LAK on r²SCAN geometries run on amorphous indium gallium zinc oxide with an atomic ratio of In:Ga:Zn = 2:3:1, Ga atom (bonded to 5 O; 3.97 Å from the defect) at an O vacancy (charge +2; the missing O was bonded to 4 In; nearest metals In at 2.0 Å, In at 2.3 Å, In at 2.3 Å, In at 2.4 Å and Ga at 3.8 Å) (remark: such values missed their lab check; a learned potential made the glass; includes a lasting rearrangement of the glass; the sign means little, as η is near 1) finished: quadrupole coupling C_Q of ⁷¹Ga = -14.3 MHz
LAK on r²SCAN geometries run on amorphous gallium zinc oxide with an atomic Ga:Zn ratio of 5:1, Ga atom (bonded to 4 O; 3.36 Å from the defect) at interstitial H (charge +1; as a hydroxyl; nearest metals Ga at 2.4 Å, Ga at 2.5 Å, Ga at 2.9 Å, Ga at 3.1 Å and Zn at 3.3 Å) (remark: such values missed their lab check; a learned potential made the glass; the sign means little, as η is near 1) finished: quadrupole coupling C_Q of ⁷¹Ga = 18.8 MHz